{"compound": "MgVOsIr", "space_group": "F-43m", "system": "compare: mixture", "method": "PBEsol against the same mixture relaxed again", "E(compound) − E(competing-phase mixture) in PBEsol [meV per atom]": 51}
{"compound": "NiThN2", "space_group": "I4/mcm", "system": "compare: mixture", "method": "PBEsol against the same mixture relaxed again", "E(compound) − E(competing-phase mixture) in PBEsol [meV per atom]": 27}
{"compound": "Mn15FeV4N20", "space_group": "P4/m", "system": "compare: mixture", "method": "PBEsol against the same mixture relaxed again", "E(compound) − E(competing-phase mixture) in PBEsol [meV per atom]": 70}
{"compound": "Sm3Y2Pt2Bi", "space_group": "I-42m", "system": "compare: mixture", "method": "PBEsol against the same mixture relaxed again", "E(compound) − E(competing-phase mixture) in PBEsol [meV per atom]": 18}
{"compound": "cubic Mn2WSi", "space_group": "Fm-3m", "system": "compare: mixture", "method": "PBEsol against the same mixture relaxed again", "E(compound) − E(competing-phase mixture) in PBEsol [meV per atom]": -66}
{"compound": "orthorhombic LiNiN", "space_group": "Pmc21", "system": "compare: mixture", "method": "PBEsol against the same mixture", "E(compound) − E(competing-phase mixture) in PBEsol [meV per atom]": 138}
{"compound": "tetragonal Pb2MnO4", "space_group": "P42/mbc", "system": "compare: mixture", "method": "PBEsol against the same mixture relaxed again", "E(compound) − E(competing-phase mixture) in PBEsol [meV per atom]": 35}
{"compound": "orthorhombic HfTi2O6", "space_group": "Fddd", "system": "compare: mixture", "method": "PBEsol against the same mixture relaxed again", "E(compound) − E(competing-phase mixture) in PBEsol [meV per atom]": 28}
{"compound": "NaTi5O4", "space_group": "P-3m1", "system": "compare: mixture", "method": "PBEsol against the same mixture relaxed again", "E(compound) − E(competing-phase mixture) in PBEsol [meV per atom]": 59}
{"compound": "tetragonal Sr15LaBiCr15O64", "space_group": "P-4", "system": "compare: mixture", "method": "PBEsol against the same mixture relaxed again", "E(compound) − E(competing-phase mixture) in PBEsol [meV per atom]": 32}
{"compound": "hexagonal Ca6PtGa2", "space_group": "P-62m", "system": "compare: mixture", "method": "PBEsol against the same mixture relaxed again", "E(compound) − E(competing-phase mixture) in PBEsol [meV per atom]": 42}
{"compound": "ScFeP", "space_group": "Pnma", "system": "compare: mixture", "method": "PBEsol against the same mixture relaxed again", "E(compound) − E(competing-phase mixture) in PBEsol [meV per atom]": -124}
{"compound": "orthorhombic NaAuIn3Pb", "space_group": "Cmcm", "system": "compare: mixture", "method": "PBEsol against the same mixture relaxed again", "E(compound) − E(competing-phase mixture) in PBEsol [meV per atom]": -2}
{"compound": "monoclinic Pt3Rh6Se16", "space_group": "P2/m", "system": "compare: mixture", "method": "PBEsol against the same mixture relaxed again", "E(compound) − E(competing-phase mixture) in PBEsol [meV per atom]": 48}
{"compound": "hexagonal BaAu5", "space_group": "P6/mmm", "system": "compare: mixture", "method": "PBEsol against the same mixture relaxed again", "E(compound) − E(competing-phase mixture) in PBEsol [meV per atom]": -56}
{"compound": "hexagonal Pb2Sc5Zr2N6", "space_group": "P63/mmc", "system": "compare: mixture", "method": "PBEsol against the same mixture relaxed again", "E(compound) − E(competing-phase mixture) in PBEsol [meV per atom]": 67}
{"compound": "hexagonal Fe3GaTe2", "space_group": "P63/mmc", "system": "compare: mixture", "method": "PBEsol against the same mixture relaxed again", "E(compound) − E(competing-phase mixture) in PBEsol [meV per atom]": -27}
{"compound": "cubic Ba7Ta8O24", "space_group": "Pm-3m", "system": "compare: mixture", "method": "PBEsol against the same mixture relaxed again", "E(compound) − E(competing-phase mixture) in PBEsol [meV per atom]": -9}
{"compound": "orthorhombic NiP", "space_group": "Pbca", "system": "compare: mixture", "method": "PBEsol against the same mixture relaxed again", "E(compound) − E(competing-phase mixture) in PBEsol [meV per atom]": 19}
{"compound": "KTi4GeO2Te2", "space_group": "P4/mmm", "system": "compare: mixture", "method": "PBEsol against the same mixture relaxed again", "E(compound) − E(competing-phase mixture) in PBEsol [meV per atom]": 43}
{"compound": "rhombohedral Pd3CuAs8", "space_group": "R-3", "system": "compare: mixture", "method": "PBEsol against the same mixture relaxed again", "E(compound) − E(competing-phase mixture) in PBEsol [meV per atom]": 27}
{"compound": "tetragonal BaNiGeO", "space_group": "P4/nmm", "system": "compare: mixture", "method": "PBEsol against the same mixture relaxed again", "E(compound) − E(competing-phase mixture) in PBEsol [meV per atom]": 64}
{"compound": "monoclinic PbAl4O7", "space_group": "C2/c", "system": "compare: mixture", "method": "PBEsol against the same mixture relaxed again", "E(compound) − E(competing-phase mixture) in PBEsol [meV per atom]": 59}
{"compound": "CuAsTe", "space_group": "Pnma", "system": "compare: mixture", "method": "PBEsol against the same mixture relaxed again", "E(compound) − E(competing-phase mixture) in PBEsol [meV per atom]": 12}
{"compound": "CsTa3Si6N12", "space_group": "P-62m", "system": "compare: mixture", "method": "PBEsol against the same mixture relaxed again", "E(compound) − E(competing-phase mixture) in PBEsol [meV per atom]": 7}
{"compound": "rhombohedral K2Ba5F12", "space_group": "R-3m", "system": "compare: mixture", "method": "PBEsol against the same mixture relaxed again", "E(compound) − E(competing-phase mixture) in PBEsol [meV per atom]": 23}
{"compound": "Mo3Pd25In4", "space_group": "Fm-3m", "system": "compare: mixture", "method": "PBEsol against the same mixture relaxed again", "E(compound) − E(competing-phase mixture) in PBEsol [meV per atom]": 53}
{"compound": "hexagonal Pt3SnBi2", "space_group": "P63/mmc", "system": "compare: mixture", "method": "PBEsol against the same mixture relaxed again", "E(compound) − E(competing-phase mixture) in PBEsol [meV per atom]": 24}
{"compound": "orthorhombic RaIrAl4", "space_group": "Pmma", "system": "compare: mixture", "method": "PBEsol against the same mixture", "E(compound) − E(competing-phase mixture) in PBEsol [meV per atom]": 38}
{"compound": "monoclinic Lu14Si14O47", "space_group": "Cm", "system": "compare: mixture", "method": "PBEsol against the same mixture relaxed again", "E(compound) − E(competing-phase mixture) in PBEsol [meV per atom]": 36}
{"compound": "hexagonal CsBa11Th4Au24Zn8", "space_group": "P6/mmm", "system": "compare: mixture", "method": "PBEsol against the same mixture relaxed again", "E(compound) − E(competing-phase mixture) in PBEsol [meV per atom]": 15}
{"compound": "hexagonal LaCo3Ni2", "space_group": "P6/mmm", "system": "compare: mixture", "method": "PBEsol against the same mixture relaxed again", "E(compound) − E(competing-phase mixture) in PBEsol [meV per atom]": 79}